DFT results

Crystal; Symmetry; Case; expt.; Method; Remark; Result
KRbS5; Cm; at 3 GPa; -; PBEsol; doubtful; "⟨ε_∞⟩ 5.141; polarization-averaged long-wavelength refractive index 2.267"
Zn2Au2Sr; I4/mmm; -; -; PBEsol; -; "lowest optical phonon frequency at Γ (imaginary shown as negative) 59.76 cm⁻¹; phonon-limited in-plane resistivity ρ_ab at 300 K 11.88 uOhm cm; ρ_c (phonon-limited, 300 K) 21.25 uOhm cm; electron-phonon interaction constant lambda 0.403; average distance an electron travels between collisions at 300 K 9.707 nm"
Hf2ZrIn; P4/mmm; -; -; HSE06; -; V/N 23 A^3/atom
InAu2Pd; F-43m; -; -; LAK; -; V/N 19 A^3/atom
TeO2; C2; -; TeO2 (amorphous): optical gap 3.79 eV (bulk glass); HSE06; doubtful: it relaxed to a cell whose proportions differ from the given one's by over 8%; computed electronic band gap 4.4 eV
AuCd-type PtNb; -; +1.6% uniaxial strain along [001]; -; PBEsol; -; lowest optical phonon frequency at Γ (imaginary shown as negative) 93.04 cm⁻¹
Ga5FeSc; P4/mmm; -; -; LDA (VWN); -; DOS near E_F (about ±0.2 eV) 0.446 states/eV per atom
AuZn; P-6m2; on the lattice of AuAl; -; HSE06; without LO-TO splitting; highest optical phonon frequency at Γ 153 cm⁻¹
AgAu4Ni; P4/mmm; -; -; HSE06; -; E_f 0.1 eV/atom
Zn3CoN; P4/mmm; -1% uniaxial strain along [001]; -; r2SCAN; -; "lattice parameter a 4.158 angstrom; lattice parameter c 3.591 angstrom; density 7.196 g cm⁻³; mean nearest-neighbor separation 2.099 angstrom; shortest Co–neighbor distance in the first coordination shell 1.796 angstrom; d_max from Co to its first coordination shell 1.796 angstrom"
alpha-GeTe; R3m; -; optical gap 0.8 eV (crystalline, approximate absorption edge, probably Burstein-shifted above the true gap); HSE06; -; computed electronic band gap 0.6 eV
In2RuFeSc2; Amm2; +3.6% uniaxial strain along [100]; -; LDA; -; V/N 17 A^3/atom
AlYLaMg; F-43m; -; -; RPA@r²SCAN; -; E_f -0.3 eV/atom
Ge2Si; P-3m1; +1.5% biaxial strain in the (0001) plane, other dimensions held; -; r²SCANh; -; computed electronic band gap 1.0 eV
Ru5Mo3; P-6m2; -; -; PET-OMAD-S (machine-learned potential); -; compression modulus 296 GPa
InB2P3; P3m1; -; -; PBEsol; doubtful: the cell is unstable against strain in DFT; "elastic constant C11 226.9 GPa; elastic constant C12 59.39 GPa; elastic constant C13 29.11 GPa; elastic constant C33 52.81 GPa; elastic constant C44 -23.85 GPa"